DFT results

HSE06 ΔSCF on r²SCAN+rVV10 geometries predicts that a Si atom (in H8NSi3; bonded to 3 H and N; one of 2 alike) of the adsorbed product of the step N-H* + SiH3(NSi2H6) → N-SiH2(NSi2H6)* + H2 on (0001)-oriented β-Si3N4 with surface concentrations of 6.0 × 10¹⁴ NH2/cm² and 6.0 × 10¹⁴ NH/cm² (θ = 0.67 nm⁻²) (remark: its lab check passed, but had no case like this; the product may have lower forms) has a Si 2p3/2 core ionization energy (relative to the vacuum level of the surface with no adsorbate, calibrated using one experimental peak) of 105.70 eV and a ΔEB(Si 2p3/2) relative to the substrate line of 1.02 eV.